cadmium germanium nitride(120) surface in Pmc2$_1$, orthorhombic; DFT (r2SCAN); surface energy: 1.33 J/m2
LaPd$_2$Al$_2$(103) surface in P4/nmm, tetragonal; DFT (r2SCAN); surface energy: 1.22 J/m2
SnGe$_3$(211) surface in P$\bar{4}$m2, tetragonal; DFT (r2SCAN); surface energy: 0.92 J/m2
V$_3$CSe(010) surface in Cmcm, orthorhombic; DFT (r2SCAN); surface energy: 0.63 J/m2
Ho$_2$Co$_2$Ga(001) surface in Immm, orthorhombic; DFT (r2SCAN); surface energy: 1.10 J/m2
Zn$_{15}$SnSi$_8$O$_{32}$(121) surface in P1, triclinic; DFT (r2SCAN); surface energy: 0.69 J/m2
Hf2In4Ga in P4/mbm, (310) surface; DFT (r2SCAN); surface energy: 1.25 J/m2
Pb23SnO24 in Amm2, (010) surface; r²SCAN+rVV10; surface energy: 0.67 J/m2